DFT results

Ge(100)-(2×1), with one OH and one H on each dimer, and every OH on the same side of the row, etch step (*Ge)2(*GeH)Ge(OH) + HCl(g) → (*Ge)2(*GeH)GeCl + H2O(g) (HCl replacing OH), at the Ge that starts bonded to O at 1.80, Ge at 2.44, Ge at 2.45 and Ge at 2.52 Å, whose 1.80 Å bond breaks, 1.28 nm² cell; transition-state theory on rev-vdW-DF2//r²SCAN+rVV10 (remark: r2SCAN+rVV10 missed its lab check on barriers; a higher saddle may lie on the way; a proton is already shared or passed in the adsorbed state; the saddle covers only a later part of the step); log₁₀[k(25 °C)/s⁻¹] for reaction from the adsorbed complex: 9.9; log₁₀[k(250 °C)/s⁻¹] for reaction from the adsorbed complex: 11.2; log₁₀[k(600 °C)/s⁻¹] for reaction from the adsorbed complex: 12.0
amorphous SiO2 (4.1 OH/nm²), etch step (*O)3Si(OH) + HF(g) + H2O(g) → (*O)2SiF(OH) + *OH + H2O(g) (HF breaking the Si-O back bond, with H2O as the proton's relay), at a site where one Si atom starts bonded to O at 1.60, O at 1.63, O at 1.64, O at 1.64 Å, 1.45 nm² cell; transition-state theory on RPBE//r²SCAN+rVV10 (remark: r2SCAN+rVV10 missed its lab check on barriers; a higher saddle may lie on the way; one patch of a glass that a learned potential made; one site of one small amorphous model; the surface is metastable, as it has a lower form); log10 of the rate coefficient in s⁻¹ for crossing the activation barrier from the adsorbed state, 25 °C: -11.8; log10 of the rate coefficient in s⁻¹ for crossing the activation barrier from the adsorbed state, 250 °C: -1.3; log10 of the rate coefficient in s⁻¹ for crossing the activation barrier from the adsorbed state, 600 °C: 4.2